Simulation summary

Q: What does r²SCAN give for antimony trifluoride (SbF$_{3}$) (No. 148)?
A: The high-frequency dielectric constant ε$_{∞}$ (r2SCAN) is 2.54.

Q: What does r²SCAN give for Ba$_{3}$Sn$_{2}$O$_{4}$Te$_{3}$ (No. 160)?
A: The high-frequency dielectric constant ε$_{∞}$ (r2SCAN) is 5.08.

Q: What does r²SCAN give for magnesium hexafluorosilicate (MgSiF$_{6}$) (No. 149)?
A: The high-frequency dielectric constant ε$_{∞}$ (r2SCAN) is 1.93.

Task: estimate the r²SCAN result for Cs$_{2}$KScBr$_{6}$ (No. 225).
Answer: high-frequency dielectric constant ε$_{∞}$ (r2SCAN) 2.95

Task: estimate the r²SCAN result for zinc blende aluminum arsenide (No. 216).
Answer: high-frequency dielectric constant ε$_{∞}$ (r2SCAN) 8.16
In experiments on it, the electronic permittivity is 8.2 (zinc-blende).

Q: What does r²SCAN give for K2ZnI4 (P21)?
A: The high-frequency dielectric constant ε$_{∞}$ (r2SCAN) is 3.05.

Task: estimate the r²SCAN result for In$_{2}$Se$_{2}$S (No. 8).
Answer: high-frequency dielectric constant ε$_{∞}$ (r2SCAN) 7.67

Task: estimate the r²SCAN result for Li3AuO2 (Ibam).
Answer: high-frequency dielectric constant ε$_{∞}$ (r2SCAN) 5.56